Simulation summary

reduced-density amorphous InGaZnO4 (ρ = 5.53 g cm⁻³), Ga atom (bonded to 4 O at 1.78 to 1.90 Å), quenched sample no. 5, free of defects / LAK on r2SCAN geometries (remark: such values missed their lab check; a learned potential made the glass) / ⁷¹Ga quadrupolar coupling constant C_Q 18.1 MHz
bare Mo(110), ordered monolayer of the amine C18H39N (R-NH2 → RNH2*, R = octadecyl) / r2SCAN+rVV10 on rev-vdW-DF2 geometries (remark: this kind of calculation missed its lab check) / most stable coverage by energy per molecule (among 3.58, 4.09 and 4.77) 3.58 molecules/nm²
reaction IrF6(g) + (CH3)3CNH2(g) → Ir(s) + CH3CCH(g) + HCN(g) + 6 HF(g) / rev-vdW-DF2 (remark: this method missed its lab check, putting depositions too far uphill) / electronic energy change of the reaction, ΔE -0.54 eV / reaction free energy at 200 °C with each gas at 1 bar -5.24 eV / reaction free energy at 300 °C with each gas at 1 bar -6.13 eV / reaction free energy at 400 °C with each gas at 1 bar -7.02 eV
gas-phase reaction ReI4 → ReI3 + I / PBE0-D3(BJ) (remark: a ground state's spin is unsure) / bond dissociation enthalpy, ΔH_298 206.7 kJ mol⁻¹ / ΔS_rxn at 298 K and 1 bar 143 J/(mol K)
hydroxylated α-Al2O3(0001), with 15.3 bridging OH per nm², C atom (in C3H8AlO2; bonded to H, O and 2 C) of the adsorbed product of the step O-AlMe(OiPr)* + H2O → O-Al(OH)(OiPr)* + CH4 (earlier: AlMe2(OiPr) monomer binds at O-H and loses Me as CH4), coverage 0.73 per nm² / r2SCAN ΔSCF on r2SCAN+rVV10 geometries (remark: its lab check passed, but had no case like this; the product may have lower forms) / C 1s BE (vs. E_vac of the adsorbate-free surface, one-point calibration to experiment) 290.52 eV
bare NiAl(110), surface Al atom (bonded to 6 Ni and 4 Al, and to O of the adsorbate; 0.1 Å above the adsorbate-free surface's top heavy atom; one of 2 alike) beside intact adsorbed HCOOH, coverage 1.08 per nm² / RPBE ΔSCF on r2SCAN+rVV10 geometries (remark: its lab check passed, but had no case like this) / Al 2p3/2 binding energy shift relative to the substrate peak 0.24 eV
α-quartz SiO2(0001) surface with 9.7 geminal OH groups per nm², etch step (*O)SiCl3 + HF(g) → *OH + SiCl3F(g) (HF breaking the last Si-O back bond; once the site has reacted with 1 HCl), simulation cell of 1.44 nm² / RPBE//r2SCAN+rVV10 (remark: not checked against measurements) / energy of adsorption before reaction (negative = favourable) -0.19 eV / E_rxn (non-interacting products minus non-interacting reactants) -1.75 eV / relative energy of the adsorbed product state (separated reactants = 0) -1.43 eV / desorption energy E_des of the volatile product -0.32 eV
gas-phase reaction Sn(OMe)4 → Sn(OMe)3 + OMe / PBE0-D3(BJ) / r(Sn-O), leaving ligand, reactant geometry 1.945 angstrom / cumulative Wiberg-Mayer bond order of the leaving ligand to the remaining fragment 0.73 / relaxed stretching force constant of the bond being broken 335 N/m / net Bader charge on the leaving group in the reactant -0.62 e / bond snapping energy (electronic, unrelaxed fragments) 315 kJ mol⁻¹
otherwise H-terminated Si(001)-(2×1), reaction GeH3* + H* → GeH2* + H2(g) (elimination from an adsorbed fragment; the group's H leaves with the other site's H) at neighbouring atoms of two dimers in one row (Si-GeH3 and Si-H), A = 2.36 nm² per surface cell / ωB97M-V//r2SCAN+rVV10 (remark: not checked against measurements) / ΔE_rxn (separated products) 1.28 eV / ΔEr to the adsorbed product state, prior to desorption 1.19 eV / energy of desorption of the gaseous product 0.09 eV
Ru(0001), with a quarter layer of O in hcp hollows (2×2), surface Ru atom (bonded to 9 Ru, and to Si of the adsorbate; 1.2 Å below the adsorbate-free surface's top heavy atom) beside reacted SiI4 (split into ISi (on O and Ru) and 3 × I (on Ru)), coverage 0.99 per nm² / PBEsol ΔSCF on r2SCAN+rVV10 geometries (remark: its lab check passed, but had no case like this; other products may be lower) / Fermi-referenced Ru 3d5/2 XPS binding energy calibrated to a single measured peak 279.76 eV / Ru 3d5/2 binding energy shift relative to the substrate peak -0.24 eV
SnF4(001), ligand transfer F* + TiCl4 → Cl* + TiFCl3, which hands Cl to a top Sn atom (originally bonded to 6 F), 1.65 nm² cell / r2SCAN+rVV10 (remark: not checked against measurements) / adsorption energy of the reactant in the initial state, negative when bound -0.46 eV / energy of the separated products relative to the separated reactants -0.51 eV / reaction energy with products still adsorbed, relative to the separated reactants -1.11 eV / ΔE_des of the gaseous product 0.60 eV
reaction Ni(dmap)2* → Ni(CH3N(CH3)CHCH(CH3)O)(dmap)* + H* on Ni/Si-terminated NiSi(111) precovered with 2.6 Si per nm², 1.54 nm² cell, dmap: 1-dimethylamino-2-propoxide / optB88-vdW//rev-vdW-DF2 (remark: the same calculation in rev-vdW-DF2 missed its lab check on clean surfaces' barriers; it binds differently on the clean surface) / change in transition-state energy from the clean surface, with both energies relative to the gas 1.06 eV
decomposition step of surface-bound cyclic CH2CH2CH2CH2CH2 to cyclic CH2CH2CH2CH2CH plus adsorbed H on Al/Rh-terminated RhAl(110) / harmonic transition-state theory on rev-vdW-DF2 (remark: this method missed its lab check on barriers) / log10 of the forward rate coefficient in s⁻¹ at 200 °C 4.6 / log10 of the forward rate coefficient in s⁻¹ at 300 °C 6.1 / log10 of the forward rate coefficient in s⁻¹ at 400 °C 7.1 / log10 of the reverse reaction rate per site in s⁻¹ at unit coverages and 300 °C 9.3 / log10 of the probability of reaction per surface impingement from the gas at 300 °C -5.1
bare TiN(100), tetrakis(dimethylamido)hafnium adsorbed on a full inhibitor layer of butylphosphonic acid (bound by BuPO3H2 → PC4H10O3* + ½ H2; 5.6 per nm²), 1.78 nm² cell / transition-state theory on optB88-vdW//r2SCAN+rVV10 (remark: not checked against measurements; its electronic state is in doubt; with estimated vibrations) / log10 k_des (k_des in s⁻¹) for desorption of the intact molecule at 150 °C 11.6
Pca2₁ HfO2 with 3.12% Ca on cation sites, compensated by vacancies on 1.56% of O sites, film orientation (111), biaxial strain -2%, one Hf31CaO63 SQS, switching path: uniform, via Pbcm, oxygen through the cation planes / PBEsol (remark: the same calculation in r2SCAN+rVV10 missed its lab check; real films switch at far lower fields) / ideal coercive field from the steepest point of the switching energy profile, forward 18.6 MV/cm / homogeneous-switching coercive field from the path's steepest slope, backward 21.6 MV/cm
gas-phase cleavage of the parent ion ZrClBr⁺ into the fragment ion ZrCl⁺ and atomic Br / ωB97M-V//ωB97X-D3(BJ) (remark: not checked against measurements) / dissociation energy at 0 K 3.97 eV